Task: estimate the HSE06 result for C on O's site in wurtzite ZnO (P63mc) (charge +1, spin 3/2, about C3v symmetry, nucleus: Zn with 3 O at 1.93 to 1.94 Å and 1 C at 2.14 Å, 2.14 Å from the atom with the most spin, mean of 3 alike) (remark: this charge is never the stable one; the isotropic part lacks core polarization).
Answer: smallest-magnitude principal value of the ⁶⁷Zn hyperfine tensor -4.71 MHz, intermediate-magnitude principal value of the ⁶⁷Zn hyperfine tensor -4.90 MHz and ⁶⁷Zn A-tensor principal value (largest by magnitude) 8.16 MHz